[PBEsol] Hf1 O8 Zr3 [Amm2], substitutional tin on the zirconium site (SnZr) (site 1 of 2), site fraction 1/6 (remark: doubtful: it includes the strain energy of another functional's geometry): substitution energy = 5.71 eV
[PBEsol] Hf1 O1 Si1 [P4/nmm], substitutional nitrogen on the oxygen site (NO), site fraction 1/8: substitution energy = 1.51 eV
[MACE-MPA-0 (machine-learned potential)] Hf1 N2 Zr1 [Pmma], substitutional chlorine on the nitrogen site (ClN) (next to 4 Hf and 2 Zr), site fraction 1/16: substitution energy = 3.75 eV
[PBEsol] Nb1 O4 Y1 [P2/c], substitutional titanium on the niobium site (TiNb), site fraction 1/4: substitution energy = 1.78 eV
[r2SCAN] C1 N1 Zr3 [R-3], substitutional scandium on the zirconium site (ScZr), site fraction 1/18: substitution energy = 0.25 eV
[PBEsol+D3(BJ)] zinc-blende CdSe [F-43m], substitutional tellurium on the selenium site (TeSe), site fraction 1/16 (remark: doubtful: it includes the strain energy of another functional's geometry): substitution energy = 0.58 eV
[PBEsol] O5 Ta2 [Cmmm], substitutional niobium on the tantalum site (NbTa), site fraction 1/8: substitution energy = 0.55 eV
[vdW-DF-cx] C1 Ge1 Si2 [P3m1], substitutional nitrogen on the carbon site (NC), site fraction 1/9 (remark: doubtful: it includes the strain energy of another functional's geometry): substitution energy = -0.55 eV
[PBEsol] Al1 Ru3 Si1 Y1 [P-6m2], substitutional lutetium on the yttrium site (LuY), site fraction 1/6: substitution energy = 0.23 eV
[MACE-MPA-0 (machine-learned potential)] Ga3 N8 Nb3 [Pm], substitutional zinc on the gallium site (ZnGa) (site 2 of 3), site fraction 1/6: substitution energy = 0.74 eV
[PBE] Ag1 Ca1 [Cmcm], substitutional gallium on the silver site (GaAg), site fraction 1/12: substitution energy = -0.07 eV
[WC] In1 N3 Sc2 [Amm2], substitutional tin on the indium site (SnIn) (site 1 of 2), site fraction 1/4 (remark: doubtful: it includes the strain energy of another functional's geometry): substitution energy = 0.88 eV